DFT results

Q: What does DFT-r2SCAN give for SrCa3Po4 (Pm-3m)?
A: The bulk modulus is 34 GPa.

Task: estimate the PET-OMat-S (machine-learned potential) result for Ni$_6$MnTa (P4/mmm).
Answer: bulk modulus 194 GPa